First-principles data

Calculations on trigonal Ta22TlGa5SnC16 in P3m1 with r2SCAN, from the Fermi surface yield an average plasma frequency of 2.80 eV.
Calculations on the (10-14) face of magnesite (magnesium carbonate) with r2SCAN+rVV10 yield an ionisation energy I at the semilocal level of 7.61 eV and a depth of the conduction band minimum below the vacuum level in semilocal DFT of 1.80 eV.
With DFT-PBEsol, we obtain for tetragonal CsSr5N10 (cesium strontium nitride) in P4/mmm a Wulff-shape surface energy Σγ_hkl A_hkl/ΣA_hkl of 0.23 J m-2, a fractional area of the dominant set of symmetry-equivalent faces on the Wulff polyhedron of 60 %, a flatness of the Wulff construction of 3.04, a Wulff shape elongation of 1 and a formation energy of a 5-nanometer particle of -0.508 eV/atom.
With DFT (r2SCAN), we obtain for the (213) face of tetragonal Ni-Mn-Ga compound Ni2MnGa in I4/mmm a specific surface energy of 1.92 J m-2.
With DFT (r2SCAN), we obtain for the (101) surface of Cd2AuAlS4 in I-42m a specific surface energy of 0.32 J m-2.
With DFT (r2SCAN), we obtain for the (114) face of tetragonal K3Cr2V2F13 (potassium chromium vanadium fluoride) in I4/mmm a specific surface energy of 0.30 J m-2.
With DFT (r2SCAN), we obtain for the (001) face of orthorhombic Mo-Co-Ir compound MoCoIr2 in Cmcm a molecular H2O adsorption energy (DFT, r2SCAN) of -0.86 eV.
Calculations on monoclinic Zn4Be12PoSe15 in Cm with r2SCANh yield a calculated energy gap of 3.18 eV.
With DFT (r2SCAN), we obtain for PbFe7Sc15InS32 in Cm (remark: the magnetic order is undecided) a largest atomic magnetic moment of 3.35 μB and a μ0M of 0.04 T.
Calculations on NaAcMg4Zn12N12 in R3 with HSEsol yield a net spin moment of 0.00 Bohr magnetons per atom.
With hybrid DFT (HSE06), we obtain for rhombohedral NdSc(BO3)2 in R-3 (remark: 4f levels left out) a calculated min. direct gap of 6.46 eV.
With DFT (r2SCAN), we obtain for orthorhombic BiAlO3 (bismuth aluminum oxide) in Pcca an ε_inf of 4.37, a wavenumber of the lowest optical phonon at the Γ point of 27 cm-1 and a max. Gamma-point phonon frequency (incl. LO/TO splitting) of 842 cm-1.
With DFT (r2SCAN), we obtain for tetragonal Ta5W17GeSb in P4mm a crystallographic density Dx of 17.82 g/cm^3, an energy relative to the most stable decomposition products of 177 meV atom⁻¹, an energy of cohesion of 7.50 eV/atom and an electronic density of states at the Fermi level N(EF) of 0.61 per eV per atom.
With hybrid DFT (HSE06), we obtain for MoFe3Al2 in P-3m1 a calculated energy gap of 1.28 eV.
With the study of doping limits (r2SCAN, against HSE06's band edges), we obtain for rhombohedral ordered Cd0.8Zn0.2S in R3m an n-type doping limit below the CBM of -0.54 eV, a p-type pinning level E_pin − E_VBM of 0.00 eV and a lower of the n-type and p-type doping limits of -0.54 eV.
With DFT (r2SCAN), we obtain for Pd3Cu in P2/m a mean atomic volume of 14.2 Å³/atom.